* triclinic nickel niobate (No. 1): r2SCAN+U shifted to the HSE06 gap refractive index in the long-wavelength limit 2.31, high-frequency relative permittivity 5.33, n(589 nm) 2.40, long-wavelength Δn 0.271, double refraction for 589 nm light 0.314, V-number 19
* delafossite CuScO2 (R-3m): r2SCAN shifted to the HSE06 gap refractive index in the long-wavelength limit 2.19, high-frequency relative permittivity 4.81, n(589 nm) 2.30, long-wavelength Δn 0.158, double refraction for 589 nm light 0.201, V-number 15
* orthorhombic NaOH·4H2O (No. 19): r2SCAN+rVV10 shifted to the HSE06 gap refractive index in the long-wavelength limit 1.44, high-frequency relative permittivity 2.07, n(589 nm) 1.45, long-wavelength Δn 0.041, double refraction for 589 nm light 0.042, V-number 76
* KVNiAs2 (I-4m2): r2SCAN shifted to the HSE06 gap refractive index in the long-wavelength limit 4.27, high-frequency relative permittivity 18.3, n(589 nm) 2.85, long-wavelength Δn 1.405, double refraction for 589 nm light 0.549, optical absorption edge at 1 μm⁻¹ (direct transitions only) 0.92 eV
* Tutton salt Rb2Mg(SeO4)2·6H2O: r2SCAN shifted to the HSE06 gap refractive index in the long-wavelength limit 1.53, high-frequency relative permittivity 2.35, n(589 nm) 1.54, long-wavelength Δn 0.010, double refraction for 589 nm light 0.010, V-number 64 [measured: size of the birefringence = 0.0124 (monoclinic Tutton's salt, single crystal, at 589 nm)]
* monoclinic CoHfS3Tl (No. 11): r2SCAN shifted to the HSE06 gap refractive index in the long-wavelength limit 2.92, high-frequency relative permittivity 8.51, n(589 nm) 3.12, long-wavelength Δn 0.375, double refraction for 589 nm light 0.353, optical absorption edge at 1 μm⁻¹ (direct transitions only) 1.41 eV
* monoclinic F4HIn (No. 15): r2SCAN+rVV10 shifted to the HSE06 gap refractive index in the long-wavelength limit 1.47, high-frequency relative permittivity 2.17, n(589 nm) 1.48, long-wavelength Δn 0.051, double refraction for 589 nm light 0.052, V-number 82
* rhombohedral K3Na8Fe(NO3)2(SO4)6·6H2O (No. 148): r2SCAN+U+rVV10 shifted to the HSE06 gap refractive index in the long-wavelength limit 1.53, high-frequency relative permittivity 2.34, n(589 nm) 1.55, long-wavelength Δn 0.047, double refraction for 589 nm light 0.053, V-number 41 [measured: refractive index = 1.502 (ungemachite, at 589 nm, in the basal plane)]
* monoclinic GaIn2Na3O6 (No. 12): r2SCAN shifted to the HSE06 gap refractive index in the long-wavelength limit 1.84, high-frequency relative permittivity 3.37, n(589 nm) 1.87, long-wavelength Δn 0.080, double refraction for 589 nm light 0.086, V-number 33
* triclinic BaLa7Mg5Nb3O24 (No. 1): r2SCAN shifted to the HSE06 gap refractive index in the long-wavelength limit 2.09, high-frequency relative permittivity 4.35, n(589 nm) 2.13, long-wavelength Δn 0.043, double refraction for 589 nm light 0.045, V-number 33
* triclinic Li4MoO5 (No. 2): r2SCAN shifted to the HSE06 gap refractive index in the long-wavelength limit 2.12, high-frequency relative permittivity 4.48, n(589 nm) 2.19, long-wavelength Δn 0.145, double refraction for 589 nm light 0.174, V-number 20
* monoclinic HoLa2Na3Se6 (No. 12): r2SCAN+rVV10 shifted to the HSE06 gap refractive index in the long-wavelength limit 2.36, high-frequency relative permittivity 5.55, n(589 nm) 2.52, long-wavelength Δn 0.129, double refraction for 589 nm light 0.167, V-number 11
* monoclinic hafnium dichloride (No. 11): r2SCAN+rVV10 shifted to the HSE06 gap refractive index in the long-wavelength limit 2.94, high-frequency relative permittivity 8.67, long-wavelength Δn 1.642, double refraction for 589 nm light 0.710, optical absorption edge at 1 μm⁻¹ (direct transitions only) 1.48 eV, calculated absorption onset relative to the band gap 0.16 eV
* tetragonal Ag2F2SeSr2Te (No. 99): r2SCAN shifted to the HSE06 gap refractive index in the long-wavelength limit 2.38, high-frequency relative permittivity 5.67, n(589 nm) 2.61, long-wavelength Δn 0.006, double refraction for 589 nm light 0.099, optical absorption edge at 1 μm⁻¹ (direct transitions only) 1.98 eV
* tetragonal Ag2CoI4 (No. 121): r2SCAN+U+rVV10 shifted to the HSE06 gap refractive index in the long-wavelength limit 2.11, high-frequency relative permittivity 4.47, n(589 nm) 2.22, long-wavelength Δn 0.008, double refraction for 589 nm light 0.019, V-number 11
* trigonal Fr3KO6Se2 (No. 164): r2SCAN shifted to the HSE06 gap refractive index in the long-wavelength limit 1.70, high-frequency relative permittivity 2.91, n(589 nm) 1.73, long-wavelength Δn 0.070, double refraction for 589 nm light 0.074, V-number 41
* trigonal C2Na2Pt (No. 164): r2SCAN shifted to the HSE06 gap refractive index in the long-wavelength limit 2.93, high-frequency relative permittivity 8.58, n(589 nm) 2.55, long-wavelength Δn 1.917, double refraction for 589 nm light 0.648, optical absorption edge at 1 μm⁻¹ (direct transitions only) 1.22 eV
* orthorhombic AgBr6IRb (No. 44): r2SCAN+rVV10 shifted to the HSE06 gap refractive index in the long-wavelength limit 2.44, high-frequency relative permittivity 5.95, n(589 nm) 2.68, long-wavelength Δn 1.076, double refraction for 589 nm light 1.525, optical absorption edge at 1 μm⁻¹ (direct transitions only) 1.28 eV
* Rb2TiBr5 (Pmmm): r2SCAN+U+rVV10 shifted to the HSE06 gap refractive index in the long-wavelength limit 1.79, high-frequency relative permittivity 3.22, n(589 nm) 1.86, long-wavelength Δn 0.041, double refraction for 589 nm light 0.059, optical absorption edge at 1 μm⁻¹ (direct transitions only) 3.45 eV
* monoclinic Fe4H3O15P3 (No. 15): r2SCAN+U shifted to the HSE06 gap refractive index in the long-wavelength limit 1.84, high-frequency relative permittivity 3.38, n(589 nm) 1.90, long-wavelength Δn 0.038, double refraction for 589 nm light 0.045, V-number 18
* tetragonal CeMoO6Zr (No. 102): r2SCAN+U shifted to the HSE06 gap refractive index in the long-wavelength limit 2.40, high-frequency relative permittivity 5.77, n(589 nm) 2.72, long-wavelength Δn 0.089, double refraction for 589 nm light 0.708, optical absorption edge at 1 μm⁻¹ (direct transitions only) 1.70 eV
* Lu2Ge2O7 (C2/m): r2SCAN shifted to the HSE06 gap refractive index in the long-wavelength limit 1.78, high-frequency relative permittivity 3.18, n(589 nm) 1.80, long-wavelength Δn 0.030, double refraction for 589 nm light 0.032, V-number 55
* orthorhombic perovskite barium hafnium sulfide: r2SCAN shifted to the HSE06 gap refractive index in the long-wavelength limit 2.52, high-frequency relative permittivity 6.35, n(589 nm) 2.72, long-wavelength Δn 0.131, double refraction for 589 nm light 0.218, optical absorption edge at 1 μm⁻¹ (direct transitions only) 2.51 eV
* cubic BiFr2I6Li (No. 225): r2SCAN+rVV10 shifted to the HSE06 gap refractive index in the long-wavelength limit 2.20, high-frequency relative permittivity 4.86, n(589 nm) 2.38, V-number 7.8, optical absorption edge at 1 μm⁻¹ (direct transitions only) 3.11 eV, calculated absorption onset relative to the band gap 0.32 eV